- Ca₄SnSiO₈ (space group Cmmm), on the lattice of Ca4SiGeO8: HSE06+BSE refractive index at 589 nm including excitonic effects 1.960
- zirconium aluminum nitride Zr₃AlN (space group Cmcm), +1.6% biaxial strain in the (010) plane: SevenNet-0 (machine-learned potential) mean atomic volume 18 Å^3/atom
- BaCoO₂H (space group P4/mmm): MACE-MPA-0 (machine-learned potential) second-order elastic constant C11 121.9 GPa, second-order elastic constant C12 136.8 GPa, second-order elastic constant C13 81.30 GPa, second-order elastic constant C33 146.9 GPa, second-order elastic constant C44 77.54 GPa
- lanthanum zinc germanide LaZnGe (space group P6₃/mmc): GGA-PBEsol (remark: without LO-TO splitting) highest phonon wavenumber at q = 0 (without LO–TO splitting) 247 cm⁻¹
- potassium lithium tin bromide KLiSn₄Br₁₀ (space group I422), on the lattice of KLiSn4I10: GGA-PBEsol (remark: doubtful) conduction-band effective mass 0.46 m_e
- WNb2Cr2N5 (space group Imm2): GGA-PBEsol computed E_gap 0.0 eV
- C₂H₉N₄O₄As (space group Cc), at 1.5 GPa: TM computed E_gap 5.0 eV
- Cd₃ZnS₂Te₂ (space group R3m): HISS+SOC computed lowest direct band-gap energy E_dir 0.993 eV, directionally averaged hole effective mass (harmonic mean) 0.287 m_e
- Hf2GaC (space group R3m), at 8 GPa: HSE06 (remark: doubtful: the average over energy may be far from the value at the Fermi level itself, and can even change the other way) electronic density of states near the Fermi level (within about 0.2 eV) 0.188 states/eV per atom
- lead cadmium sulfide Pb₃Cd₂S₅ (space group I4/mmm), +1.5% biaxial strain in the (100) plane, other dimensions held: HISS+SOC conduction-band effective mass 0.22 m_e
- U-Fe-Ga compound UFeGa₅ (space group P4/mmm): r²SCAN (remark: doubtful: the run may have ended in a false, metastable or unconverged electronic or spin state) net magnetization 0.2 μB per atom
- Nb-Ti-Mo compound Nb₂Ti₄Mo₃ (space group P3̄m1): r²SCAN electronic density of states near the Fermi level (within about 0.2 eV) 1.427 states/eV per atom